Calculated properties

Within r2SCAN, tetragonal Na₂ZnSiSe₄ (No. 82) (at 4 GPa) is found to have a directionally averaged hole effective mass (harmonic mean) of 0.515 m₀. Within r2SCAN+D3(BJ), tetragonal CaTiO₃ (+0.75% uniaxial strain along [110]) (remark: doubtful) is found to have a directionally averaged hole effective mass (harmonic mean) of 1.944 m₀. tetragonal Sr₃Ge₂O₇ (No. 139) was studied in PBEsol, where its directionally averaged hole effective mass (harmonic mean) equals 1.355 m₀. C6H9N5Pd (P-1) was studied in r2SCAN+rVV10 (remark: doubtful), where its directionally averaged hole effective mass (harmonic mean) equals 4.138 m₀. Within HSE06, tetragonal BaCaMnO₄ (No. 107) (+1% uniaxial strain along [001]) (remark: doubtful) is found to have a directionally averaged hole effective mass (harmonic mean) of 1.109 m₀. Within r2SCAN+rVV10, triclinic C₆H₄F₈N₂O₆ (No. 2) (-1.5% uniaxial strain along [100]) (remark: doubtful) is found to have a directionally averaged hole effective mass (harmonic mean) of 4.691 m₀. tetragonal ordered Mg₀.₂₅Cd₀.₇₅Te (No. 115) was studied in TASK, where its directionally averaged hole effective mass (harmonic mean) equals 0.339 m₀. monoclinic ordered Rb₀.₄Na₀.₆Br (No. 12) was studied in PBEsol, where its directionally averaged hole effective mass (harmonic mean) equals 1.240 m₀.